DFT-HSE06 gives a (001)-oriented slab of Pd-Au-Cu compound Pd2AuCu2 (about 9 Å thick ({110} on the underlying tetragonal axes)) a work function of 4.65 eV.

r2SCAN+SOC gives a (001) slab of potassium tungsten sulfide (K3WS4) [I-43m] (11.4 Å film) a work function of 3.16 eV.

DFT-PBEsol predicts that a (110)-oriented slab of Co-Pt-Al compound Co3Pt2Al (about 8 Å thick ({110} on the underlying tetragonal axes), with Ti for the outermost Al) has a work function of 4.83 eV.

DFT (LDA) gives the (100) surface of BaMg2AuAg [I4mm] (8.9 Å film) a work function of 2.72 eV.

HSEsol gives a (001)-oriented slab of Ba-Mg-Au compound BaMg2Au (about 13 Å thick (on the ordered crystal's own axes)) a work function of 3.17 eV.

DFT-HSE06 gives a (101) slab of Rh-Cu compound Rh5Cu [P4/mmm] (10.4 Å film) a work function of 4.64 eV.

DFT-r2SCAN predicts that a (010) slab of Ca-Cu-In compound CaCuIn2 [Cmcm] (16.0 Å film) has a work function of 2.95 eV.

MS-B86bl gives the (001) surface of Hf2Zr2C3 [P-1] (5.6 Å film) a work function of 2.80 eV.

HISS gives a (001) slab of Sr-Pt-Al compound Sr2Pt2Al3 [C2/m] (6.5 Å film) (remark: doubtful) a work function of 3.42 eV.

DFT-r2SCAN predicts that a (001) slab of Hf2Zr3C2N3 [I4/mmm] (11.4 Å film) has a work function of 1.96 eV.

vdW-DF3-opt2 gives the (100) surface of LaRhPdGa2 [P4/nmm] (4.3 Å film) a work function of 3.06 eV.

DFT-HSE06 gives a (10-10) slab of Pd-Au-Ag compound Pd3Au3Ag [P63/m] (12.9 Å film) a work function of 5.01 eV.

optB88-vdW gives a (010) slab of scandium platinum aluminum silicide (Sc2Pt4AlSi) [Amm2] (8.8 Å film) a work function of 4.01 eV.

DFT (LDA) predicts that the (001) surface of Mn3Co2 [C2/c] (5.8 Å film) (remark: doubtful) has a work function of 4.45 eV.

DFT-HSE06 predicts that a (100) slab of lanthanum iron silicide (LaFeSi2) [Cmcm] (4.1 Å film) has a work function of 3.24 eV.

BEEF-vdW gives a (100) slab of V-Pt compound VPt4 [I4/m] (9.2 Å film) a work function of 5.34 eV.